Calculated properties

At the r2SCAN level, the FeNi3Ge3As(10-1) surface [No. 6] shows a surface energy per unit area of 1.39 J/m².
According to r2SCAN+rVV10, the GaSe(001) surface [No. 12] has a surface energy per unit area of 0.15 J/m².
According to r2SCAN, the (02-21) surface of Mg2Sc3TiS8 [R-3m] (remark: may be polar) has a surface energy per unit area of 0.74 J/m².
At the r2SCAN level, the B4C(131) surface [No. 36] (remark: may be polar) shows a surface energy per unit area of 3.46 J/m².
According to r2SCAN, the FeCoSi(20-21) surface [No. 189] has a surface energy per unit area of 2.15 J/m².
According to r2SCAN, the SrCaNd2Co4(001) surface [No. 6] has a surface energy per unit area of 0.41 J/m².
According to r2SCAN, the (112) surface of Cs2HgSn [I-4c2] (remark: perhaps lowered by a distortion) has a surface energy per unit area of 0.11 J/m².
At the r2SCAN level, the Nb6Mn6ZnGaSi4(10-10) surface [No. 143] shows a surface energy per unit area of 2.23 J/m².
At the r2SCAN+U level, the (201) surface of CaMn(PO4)2 [C2/m] shows a surface energy per unit area of 0.91 J/m².
According to r2SCAN, the CaFe4As12(301) surface [No. 204] has a surface energy per unit area of 1.08 J/m².
At the r2SCAN+U level, the (11-20) surface of CrMoF6 [R-3] shows a surface energy per unit area of 1.20 J/m².
According to r2SCAN, the LaYO3(101) surface [No. 73] has a surface energy per unit area of 1.06 J/m².